Calculated properties

formula	symmetry	case	method	remark	formation enthalpy [eV/atom]
GdNiSn	P63/mmc	-	DFT-PBEsol	-	-0.7
AsCdFr	P-6m2	-	r²SCAN-L	-	-0.5
AgTi3	Pm-3n	-	BEEF-vdW	-	0.1
Co4Nb3Ta	I4mm	-	N12	doubtful: it includes the strain energy of another functional's geometry	-0.1
CrW3	Immm	-	AM05	doubtful: it includes the strain energy of another functional's geometry	0.1
AlCo2Cu2GaRu2	P4mm	periodic 1/1 multilayer	DFT-PBEsol	-	0.0
Ge2HfNi2V	Pmm2	periodic 1/1 multilayer	RPA@PBEsol	doubtful: it includes the strain energy of another functional's geometry	-0.4
S2Se2SnZr	P-4	periodic 2/2 multilayer	DFT-PBEsol	-	-0.6
TiAu5	Cmmm	-	PET-OMat-S (machine-learned potential)	-	-0.2
C2SSeY4	R3m	periodic 1/1 multilayer	SCAN	doubtful: it includes the strain energy of another functional's geometry	-1.4
BaAu2Ga2	P4/nmm	-	WC	-	-0.6
Ge3SiTaZr	Pmm2	periodic 2/2 multilayer	DFT-HSE06	-	-0.3
CoPtRuTa	Pmmm	-	MACE-MPA-0 (machine-learned potential)	-	-0.4
Cu2HfP2SiSnZr	P-4m2	periodic 2/2 multilayer	MS1	doubtful: it includes the strain energy of another functional's geometry	-0.5
Au2MnRhS4	P2	1 + 1 superlattice	DFT-HSE06	doubtful: the cell isn't fully relaxed	-0.5
HfInZr6	P-6m2	-	DFT-HSE06	doubtful: it includes the strain energy of another functional's geometry	-0.1
B3CoHf	Cmcm	-	PET-OMat-S (machine-learned potential)	-	-0.7
NNb2Zr	P4/nmm	-	PET-OMat-S (machine-learned potential)	-	-0.9
HNbSSe	R3m	periodic 1/1 multilayer	rev-vdW-DF2	-	-0.9
GaGeSc2Ti2	P4mm	periodic 1/1 multilayer	PET-OMat-S (machine-learned potential)	-	-0.6
CdNiPtZr	F-43m	-	MACE-MPA-0 (machine-learned potential)	-	-0.5
CuFeO4Sr2	Amm2	periodic 1/1 multilayer	DFT-r2SCAN	-	-2.1
GePoS	P21/m	-	DFT-HSE06	doubtful: it includes the strain energy of another functional's geometry	0.1
CuInSSe	Pm	periodic 2/2 multilayer	DFT-PBEsol	-	-0.5
SrMgCu2	P4/mmm	-	DFT-r2SCAN	-	0.1
Ir2NiSi2	P-3m1	-	DFT-HSE06	-	-0.7
C2GaInO2Y2	P3m1	periodic 2/2 multilayer	WC	doubtful: it includes the strain energy of another functional's geometry	-1.3
CuNiP4U2	P21/m	periodic 2/2 multilayer	DFT-PBEsol	-	-0.7
C2Hf2Si2TiZr	Pm	periodic 1/1 multilayer	DFT-PBEsol	-	-0.8
BaCo2Fe2P4Sr	C222	periodic 2/2 multilayer	SOGGA	-	-0.9
HfZrRh2Pd2Ag2	Pmmm	1 + 1 superlattice	DFT-r2SCAN	-	-0.6
SnSiO4	Cmmm	-	DFT-PBEsol	-	-2.2